[r2SCAN] In₀.₈₇₅V₀.₁₂₅N (space group P6₃mc), statistically disordered mixed crystal: energy of mixing = 62.6 meV atom⁻¹, interaction parameter Ω = 1.145 eV per shared site, ρ_calc = 6.64 g/cm^3, excess volume over the linear Vegard interpolation between end members = 1.7 %
[r2SCAN] Zr₂Co₀.₇₅Ir₀.₂₅ (space group I4/mcm), statistically disordered mixed crystal: energy of mixing = 0.0 meV atom⁻¹, interaction parameter Ω = -0.001 eV per shared site, total spin moment per atom = 0.00 μ_B/atom, ρ_calc = 7.97 g/cm^3, excess volume over the linear Vegard interpolation between end members = 0.2 %
[r2SCAN] Co2Mn0.25Hf0.75Sn (space group Fm-3m), random alloy: energy of mixing = 17.1 meV atom⁻¹, interaction parameter Ω = 0.364 eV per shared site, total spin moment per atom = 0.69 μ_B/atom, ρ_calc = 10.9 g/cm^3, excess volume over the linear Vegard interpolation between end members = 0.5 %
[r²SCAN+U] CaVScO₄ (space group P2₁/c), statistically disordered mixed crystal: energy of mixing = 12.2 meV atom⁻¹, interaction parameter Ω = 0.171 eV per shared site, ρ_calc = 4.25 g/cm^3, excess volume over the linear Vegard interpolation between end members = 0.1 %
[r2SCAN] Ge₀.₅Pt₀.₅O₂ (space group P4₂/mnm), statistically disordered mixed crystal (remark: The cell didn't keep the structure that is given, since the atoms of one kind of site moved 0.14 Å together, so its values are those of a distorted form): energy of mixing = 2.1 meV atom⁻¹, interaction parameter Ω = 0.025 eV per shared site, total spin moment per atom = 0.00 μ_B/atom, ρ_calc = 9.11 g/cm^3, excess volume over the linear Vegard interpolation between end members = -0.1 %
[r2SCAN] Sr₂Cu₀.₅Pd₀.₅O₃ (space group Immm), statistically disordered mixed crystal: energy of mixing = -3.7 meV atom⁻¹, interaction parameter Ω = -0.089 eV per shared site, total spin moment per atom = 0.00 μ_B/atom, ρ_calc = 5.78 g/cm^3, excess volume over the linear Vegard interpolation between end members = 0.0 %
[r2SCAN] Al₀.₂₅₄Rh₀.₇₄₆ (space group Fm3̄m), statistically disordered mixed crystal: energy of mixing = -451.2 meV atom⁻¹, interaction parameter Ω = -2.381 eV per shared site, ρ_calc = 10.11 g/cm^3, excess volume over the linear Vegard interpolation between end members = -3.6 %
[r2SCAN] Y₀.₇₅Sr₀.₂₅B₆ (space group Pm3̄m), statistically disordered mixed crystal: energy of mixing = -5.4 meV atom⁻¹, interaction parameter Ω = -0.203 eV per shared site, ρ_calc = 3.67 g/cm^3, excess volume over the linear Vegard interpolation between end members = -0.2 %
[r²SCAN+rVV10] In₀.₄₈₉Ga₀.₅₁₁As (space group F4̄3m), statistically disordered mixed crystal: energy of mixing = 18.1 meV atom⁻¹, interaction parameter Ω = 0.145 eV per shared site, ρ_calc = 5.51 g/cm^3, excess volume over the linear Vegard interpolation between end members = -0.1 %
[r2SCAN] Y₁.₂₅La₀.₇₅O₃ (space group Ia3̄), statistically disordered mixed crystal: energy of mixing = 23.2 meV atom⁻¹, interaction parameter Ω = 0.248 eV per shared site, ρ_calc = 5.41 g/cm^3, excess volume over the linear Vegard interpolation between end members = -0.1 %
[r2SCAN] Ca4Ir0.5Pd0.5O6 (space group R-3c), random alloy: energy of mixing = 0.6 meV atom⁻¹, interaction parameter Ω = 0.028 eV per shared site, total spin moment per atom = 0.05 μ_B/atom, ρ_calc = 4.83 g/cm^3, excess volume over the linear Vegard interpolation between end members = 0.0 %
[r2SCAN] Zr0.75La0.25Ge (space group Pnma), random alloy: energy of mixing = 105.5 meV atom⁻¹, interaction parameter Ω = 1.125 eV per shared site, total spin moment per atom = 0.00 μ_B/atom, ρ_calc = 7.01 g/cm^3, excess volume over the linear Vegard interpolation between end members = 0.6 %
[r2SCAN] Ca₃Ge₀.₄₇₆Pb₀.₅₂₄O (space group Pm3̄m), statistically disordered mixed crystal: energy of mixing = 3.8 meV atom⁻¹, interaction parameter Ω = 0.077 eV per shared site, ρ_calc = 4.26 g/cm^3, excess volume over the linear Vegard interpolation between end members = 0.0 %
[r2SCAN] MgW₀.₆₅Mo₀.₃₅O₄ (space group P2/c), statistically disordered mixed crystal: energy of mixing = -0.1 meV atom⁻¹, interaction parameter Ω = -0.004 eV per shared site, ρ_calc = 6.12 g/cm^3, excess volume over the linear Vegard interpolation between end members = 0.0 %
[r2SCAN] ScPt₀.₄₇₆Ni₀.₅₂₄Sn (space group P6̄2m), statistically disordered mixed crystal: energy of mixing = -0.9 meV atom⁻¹, interaction parameter Ω = -0.011 eV per shared site, ρ_calc = 8.60 g/cm^3, excess volume over the linear Vegard interpolation between end members = 0.1 %
[r²SCAN+rVV10] Ti₀.₇₃₃Zr₀.₂₆₇S₃ (space group P2₁/m), statistically disordered mixed crystal: energy of mixing = 7.8 meV atom⁻¹, interaction parameter Ω = 0.160 eV per shared site, ρ_calc = 3.36 g/cm^3, excess volume over the linear Vegard interpolation between end members = 0.3 %
[r2SCAN] Sr₀.₅Ba₀.₅Gd₂O₄ (space group Pnma), statistically disordered mixed crystal: energy of mixing = 4.4 meV atom⁻¹, interaction parameter Ω = 0.124 eV per shared site, total spin moment per atom = 0.00 μ_B/atom, ρ_calc = 7.43 g/cm^3, excess volume over the linear Vegard interpolation between end members = 0.2 %
[r²SCAN+rVV10] AgInTe₀.₇₅Se₁.₂₅ (space group I4̄2d), statistically disordered mixed crystal: energy of mixing = 8.0 meV atom⁻¹, interaction parameter Ω = 0.069 eV per shared site, ρ_calc = 5.84 g/cm^3, excess volume over the linear Vegard interpolation between end members = -0.2 %
[r²SCAN+rVV10] Hf₀.₇₄₁Ti₀.₂₅₉Se₂ (space group P3̄m1), statistically disordered mixed crystal: energy of mixing = 9.8 meV atom⁻¹, interaction parameter Ω = 0.152 eV per shared site, ρ_calc = 6.85 g/cm^3, excess volume over the linear Vegard interpolation between end members = 0.3 %
[r2SCAN] Cu1.25In0.75O (space group Pn-3m), random alloy (remark: The cell didn't keep the structure that is given, since its atoms moved up to 2.3 Å from their sites and it was strained by 8%, so its values are those of a distorted form): energy of mixing = -88.0 meV atom⁻¹, interaction parameter Ω = -0.563 eV per shared site, ρ_calc = 6.50 g/cm^3, excess volume over the linear Vegard interpolation between end members = 0.7 %
[r²SCAN+U] SrV0.75Ru0.25O3 (space group Pm-3m), random alloy: energy of mixing = -13.5 meV atom⁻¹, interaction parameter Ω = -0.361 eV per shared site, total spin moment per atom = 0.17 μ_B/atom, ρ_calc = 5.69 g/cm^3, excess volume over the linear Vegard interpolation between end members = 0.5 %
[r2SCAN] Nb₁.₅Mo₁.₅B₂ (space group P4/mbm), statistically disordered mixed crystal: energy of mixing = -18.5 meV atom⁻¹, interaction parameter Ω = -0.123 eV per shared site, ρ_calc = 8.44 g/cm^3, excess volume over the linear Vegard interpolation between end members = -0.1 %
[r2SCAN] Ca₀.₆₂₅Sr₀.₃₇₅SiO₃ (space group P1̄), statistically disordered mixed crystal: energy of mixing = 3.3 meV atom⁻¹, interaction parameter Ω = 0.071 eV per shared site, ρ_calc = 3.39 g/cm^3, excess volume over the linear Vegard interpolation between end members = 0.1 %
[r2SCAN] Cd₀.₆₃₃Mg₀.₃₆₇CN₂ (space group R3̄m), statistically disordered mixed crystal: energy of mixing = 6.9 meV atom⁻¹, interaction parameter Ω = 0.119 eV per shared site, ρ_calc = 4.05 g/cm^3, excess volume over the linear Vegard interpolation between end members = 0.1 %
[r2SCAN] BaYLaPdO₅ (space group P4/mbm), statistically disordered mixed crystal: energy of mixing = 12.3 meV atom⁻¹, interaction parameter Ω = 0.221 eV per shared site, ρ_calc = 6.89 g/cm^3, excess volume over the linear Vegard interpolation between end members = 0.2 %
[r2SCAN] Ru₀.₇₅Ir₀.₂₅O₂ (space group P4₂/mnm), statistically disordered mixed crystal: energy of mixing = -5.4 meV atom⁻¹, interaction parameter Ω = -0.086 eV per shared site, ρ_calc = 8.21 g/cm^3, excess volume over the linear Vegard interpolation between end members = -0.1 %
[r2SCAN] Ta₀.₇₂₂Cr₀.₂₇₈Si₂ (space group P6₂22), statistically disordered mixed crystal: energy of mixing = 51.6 meV atom⁻¹, interaction parameter Ω = 0.771 eV per shared site, total spin moment per atom = 0.01 μ_B/atom, ρ_calc = 8.10 g/cm^3, excess volume over the linear Vegard interpolation between end members = 1.3 %
[r²SCAN+rVV10] Bi2.571Sb1.429GeTe7 (space group P-3m1), random alloy: energy of mixing = 0.5 meV atom⁻¹, interaction parameter Ω = 0.006 eV per shared site, ρ_calc = 7.05 g/cm^3, excess volume over the linear Vegard interpolation between end members = 0.3 %
[r2SCAN] Ti₂InN₀.₂₅C₀.₇₅ (space group P6₃/mmc), statistically disordered mixed crystal: energy of mixing = -13.1 meV atom⁻¹, interaction parameter Ω = -0.281 eV per shared site, ρ_calc = 6.25 g/cm^3, excess volume over the linear Vegard interpolation between end members = 0.0 %
[r2SCAN] Zr₁.₂₅La₃.₇₅Si₄ (space group P4₁2₁2), statistically disordered mixed crystal: energy of mixing = 109.7 meV atom⁻¹, interaction parameter Ω = 1.054 eV per shared site, total spin moment per atom = 0.05 μ_B/atom, ρ_calc = 5.36 g/cm^3, excess volume over the linear Vegard interpolation between end members = 0.4 %
[r2SCAN] AgGa₀.₇₃₃Rh₀.₂₆₇O₂ (space group R3̄m), statistically disordered mixed crystal: energy of mixing = -8.0 meV atom⁻¹, interaction parameter Ω = -0.164 eV per shared site, ρ_calc = 7.45 g/cm^3, excess volume over the linear Vegard interpolation between end members = 0.0 %
[r2SCAN] YNb0.9Ta0.1O4 (space group C2/c), random alloy: energy of mixing = 0.1 meV atom⁻¹, interaction parameter Ω = 0.008 eV per shared site, ρ_calc = 5.73 g/cm^3, excess volume over the linear Vegard interpolation between end members = 0.0 %